Relaxed structures from a DFT study of one impact of a neutral 25 eV Ar atom on fluorinated monoclinic HfO2(-111), with 18.3 F per nm², after adding 6.1 HF per nm²; incident along the normal, on a line that passes 1.12 Å from H 2.2 Å below the top and 0.58 Å from O 2.9 Å below the top

They can include metastable forms, forms that only their symmetry keeps from distorting, and reference structures, such as a clean host or a free molecule. Many lattices were held, and may come from another functional. Learned potentials proposed many of the starting structures, and made any amorphous part.

A slab (56 F, 8 H, 36 Hf and 48 O atoms), relaxed in r2SCAN with the first 45 atoms held:
148
Lattice="11.8704 0 0 -4.9449 11.0328 0 0 0 27.8" pbc="T T F"
F 9.338 1.95 2.002
F 3.736 5.632 2
F -1.868 9.308 2
F 6.496 1.331 2.55
F 0.893 5.012 2.549
F 7.156 8.689 2.55
F 2.478 2.904 2.79
F 8.741 6.584 2.793
F 3.136 10.257 2.793
F -0.059 2.375 2.91
F 6.208 6.051 2.912
F 0.603 9.726 2.913
F 7.902 3.656 3.112
F 2.297 7.333 3.113
F -3.308 11.009 3.113
F 10.588 0.273 3.436
F 4.982 3.952 3.436
F -0.624 7.63 3.437
O 4.238 0.622 3.831
Hf 9.644 2.478 3.787
O -1.368 4.301 3.831
Hf 4.039 6.155 3.787
O 4.898 7.978 3.832
Hf -1.566 9.832 3.787
Hf 6.326 0.195 4.047
Hf 0.721 3.875 4.045
Hf 6.986 7.552 4.046
Hf 3.796 2.488 4.232
Hf -1.809 6.166 4.234
Hf 4.457 9.844 4.234
F 8.348 0.873 4.5
F 2.743 4.551 4.499
F -2.862 8.229 4.501
Hf 0.484 0.349 4.714
Hf 6.749 4.027 4.713
Hf 1.143 7.705 4.713
F 1.806 2.053 4.871
O 5.873 2.157 4.941
F 8.072 5.729 4.873
O 0.267 5.835 4.941
F 2.467 9.407 4.875
O 6.533 9.512 4.942
O -0.677 2.062 5.205
O 5.588 5.74 5.205
O -0.017 9.419 5.206
O 8.491 3.204 5.447
O 2.889 6.884 5.448
O -2.713 10.572 5.459
O 3.799 2.889 6.188
O -1.8 6.576 6.189
O 4.466 10.25 6.19
O 6.611 0.177 6.523
O 1.01 3.859 6.521
O 7.279 7.541 6.53
O 0.215 0.265 6.796
O 6.483 3.941 6.794
O 0.88 7.618 6.793
Hf 5.503 1.951 7.051
Hf -0.098 5.627 7.055
Hf 6.168 9.307 7.06
O 4.204 0.4 7.233
O -1.406 4.076 7.192
O 4.862 7.754 7.199
Hf -0.288 2.299 7.339
Hf 5.974 5.975 7.328
Hf 0.365 9.65 7.332
Hf 8.537 3.485 7.478
Hf 2.929 7.156 7.478
Hf -2.688 10.859 7.493
O 9.65 1.661 7.585
O 4.044 5.344 7.584
O -1.569 9.037 7.589
Hf 8.345 0.115 7.811
Hf 2.731 3.791 7.823
Hf -2.863 7.482 7.82
O 1.76 1.837 8.093
O 8.041 5.499 8.071
O 2.433 9.176 8.072
O 7.241 1.948 8.294
O 1.64 5.626 8.31
O -3.965 9.323 8.317
O 4.395 2.734 8.625
O -1.188 6.428 8.62
O 5.055 10.068 8.643
O -0.23 2.836 9.366
H 4.822 3.131 9.406
O 6.049 6.486 9.371
H -0.789 6.754 9.447
O 0.433 10.108 9.391
H 5.507 10.489 9.4
O 8.936 3.549 9.599
O 3.353 7.264 9.603
O -2.281 10.978 9.631
F 0.155 0.263 9.747
F 6.426 3.902 9.758
F 0.849 7.551 9.813
O 7.877 0.088 9.877
O 2.3 3.762 9.893
O -3.331 7.446 9.868
Hf 1.495 1.807 10.231
Hf 7.792 5.449 10.164
Hf 2.208 9.117 10.168
Hf 7.633 2.062 10.48
Hf 2.068 5.735 10.524
Hf -3.545 9.409 10.523
F 5.654 1.52 10.569
F 0.121 5.183 10.714
F 6.358 8.914 10.696
Hf -1.275 3.615 10.91
Hf 5.006 7.325 10.883
Hf -0.641 10.976 10.864
F -2.216 5.476 10.976
F 4.009 9.147 11.15
F 3.264 1.745 11.3
O 9.581 1.859 11.345
O 4.059 5.556 11.332
O -1.588 9.244 11.334
F 1.363 0.083 11.75
F 7.726 3.808 11.713
F 2.165 7.499 11.747
F 0.362 2.571 11.764
F 6.737 6.27 11.763
F 1.173 9.95 11.796
H -1.332 8.48 11.935
H 9.755 1.224 12.06
H 4.135 5.036 12.15
F 8.039 8.496 12.449
F 7.235 1.287 12.464
F 1.883 4.925 12.464
F -0.872 7.238 12.783
F 4.642 0.391 12.904
F -1.237 4.276 12.928
F 5.329 7.71 12.909
F 8.608 5.763 13.33
H 1.221 5.189 13.404
F 3.223 10.122 13.72
Hf 1.518 10.938 13.809
Hf 7.164 7.265 13.918
Hf -1.432 5.965 14.237
F 0.613 5.436 14.285
F 0.554 9.355 14.513
F 6.271 5.787 14.696
F -2.854 7.405 14.895
H 0.018 8.265 15.073
F 6.689 8.644 15.105
F 6.446 1.033 15.304
F -0.399 7.437 15.489
F -1.724 4.958 15.814
